First-principles data

DFT (r2SCAN) predicts that Sr₆GaRu₂O₁₂ [C2/m, monoclinic] has a Ru a-axis RMS displacement at 298 K of 0.051 Å, a root-mean-square displacement of ruthenium atoms along b at 298 K of 0.052 Å, an rms thermal displacement of Ru atoms parallel to c at 298 K of 0.058 Å, an O a-axis RMS displacement at 298 K of 0.095 Å, a root-mean-square displacement of oxygen atoms along b at 298 K of 0.095 Å and an rms thermal displacement of O atoms parallel to c at 298 K of 0.092 Å.

DFT (r2SCAN) predicts that Ca₂IrAl₃ [P6₃/mmc, hexagonal] has an RMS Fermi speed of 0.42 ×10⁶ m/s, an Allen–Dynes logarithmically averaged phonon energy of 21 meV, a coupling-weighted RMS phonon energy of 24 meV, a product λ⟨ω²⟩ of electron-phonon coupling strength and mean-square phonon energy of 250 meV², an energy below which phonons contribute 50% of the EPC constant λ of 22 meV and a phonon cutoff energy of 49 meV.

DFT (r2SCAN) gives LuNiGe₂ [Cmcm, orthorhombic] a free-carrier plasma frequency of 4.8 eV, an RMS Fermi speed of 0.64 ×10⁶ m/s, an Allen–Dynes logarithmically averaged phonon energy of 12 meV, a coupling-weighted RMS phonon energy of 16 meV, a product λ⟨ω²⟩ of electron-phonon coupling strength and mean-square phonon energy of 120 meV² and an energy below which phonons contribute 50% of the EPC constant λ of 12 meV.

DFT (r2SCAN) gives Ni₂GaSeS₂ [P1, triclinic] (at 300 K) a κ_lat of 3.5 W/(m·K), an isotopically pure lattice thermal conductivity of 3.5 W/(m·K), a phonon thermal conductivity κph in grains of size 100 nm of 2.4 W/(m·K), a thermal diffusivity of the lattice of 1.7 mm²/s, a CV/V of 2.01 MJ/(m³ K) and a heat-capacity-weighted phonon–phonon linewidth in per cent of frequency of 1.4.